Simulation summary

1. MoCs₂I₆ in Fm3̄m: r²SCAN+rVV10 enthalpy of formation -1.00 eV/atom
2. WHfLi₂O₆ in R3: r2SCAN enthalpy of formation -2.79 eV/atom
3. grossite calcium dialuminate: r2SCAN enthalpy of formation -3.32 eV/atom [measured: formation enthalpy -4004 kJ/mol (298 K)]
4. Cr3Si-type PtTi₃: OFR2 enthalpy of formation -0.67 eV/atom